{"compound": "clean Ir(111) surface", "system": "reacted SiCl2 (split into ClSi (on Ir) and Cl (on Ir)), coverage 0.98 per nm²", "method": "r2SCAN on r2SCAN+rVV10 geometries", "remark": "other products may be lower", "work function after adsorption [eV]": 5.33}
{"compound": "clean Ru(0001) surface", "system": "intact adsorbed Zr(NMe2)4, coverage 0.99 per nm²", "method": "r2SCAN on r2SCAN+rVV10 geometries", "work function after adsorption [eV]": 3.21}